First-principles data

PET-OMat-S (machine-learned potential) predicts that TiNbAs in P4/nmm has an elastic stiffness c44 of 53.11 GPa, a Poisson's ratio from the Hill-averaged bulk and shear moduli of 0.297, an aggregate compressional wave velocity V_P of 5.731 km s⁻¹, a polycrystalline transverse sound velocity of 3.077 km s⁻¹ and a Debye temperature derived from elastic moduli of 399.9 K. SevenNet-0 (machine-learned potential) gives Hf2InP in P63/mmc an elastic stiffness c44 of 51.42 GPa, a Poisson's ratio from the Hill-averaged bulk and shear moduli of 0.367, an aggregate compressional wave velocity V_P of 4.173 km s⁻¹, a polycrystalline transverse sound velocity of 1.911 km s⁻¹ and a Debye temperature derived from elastic moduli of 233.7 K.